Computed values

Crystal  Space group  Case  Functional  Remark  Result
ordered AlSb₀.₂₅As₀.₇₅  No. 215  -  r2SCAN+D3(BJ)  -  ΔEf -0.47 eV/atom
Ga₃NAs₂  No. 44  -  PBEsol+D3(BJ)  doubtful: it includes the strain energy of another functional's geometry  ΔEf -0.21 eV/atom
ordered Sn₀.₅Ge₀.₅Se₂  No. 10  -  r2SCAN+D3(BJ)  -  atomic volume 24.6 Å^3/atom
half-Heusler TiPtGe  -  gold substituting for platinum, 1 in 8  PBEsol  -  calculated largest spacing between adjacent energy levels near the Fermi level 0.923 eV; calculated energy of the lowest unoccupied state relative to the highest occupied state 0.000 eV
MoNi  No. 123  -  PBEsol  -  frequency of the lowest Γ-point optical mode (negative values denote imaginary frequencies) 184.3 1/cm
B20 MnSi (0 0 1) surface  -  4.5 Å film  PBEsol  -  density of states within about 0.2 eV of the Fermi energy 0.637 states/eV per atom; spin polarization near the Fermi level -24.89 %; maximum local spin moment 2.673 μB
Ge₃C (112̄0) surface  No. 187  3.6 Å film  PBEsol  -  avg. NN distance rNN 2.055 Å; slab thickness between the outermost nuclei 3.219 Å; minimum nearest-neighbour distance 1.389 Å
GaAlAs2  R3m  (11-20) surface, 10.0 Å film  BLYP  -  IP 4.81 eV